First-principles data

At the DFT-HSE06 level, BaTeI in P21/c shows a calculated band gap of 1.3 eV. According to DFT-HSE06, SrMgCdP$_2$ in P3m1 has a calculated band gap of 1.9 eV. At the DFT-HSE06 level, RbIrS$_2$ in R3m shows a calculated band gap of 2.3 eV. At the DFT-HSE06 level, ordered SrHf$_{0.5}$Zr$_{0.5}$O$_3$ in P2$_1$/c shows a calculated band gap of 5.5 eV. According to DFT-PBE, Ti$_2$RhH$_2$ in I4/mmm has a calculated band gap of 0.0 eV. At the G0W0 with spin-orbit coupling level, lanthanum oxytelluride (La$_2$O$_2$Te) in I4/mmm shows a calculated band gap of 3.2 eV. According to r2SCAN+rVV10, KGaHF$_3$ in P4bm has a calculated band gap of 5.1 eV. According to r2SCAN+rVV10, NaTlBi$_2$ in P4/mmm has a calculated band gap of 0.0 eV.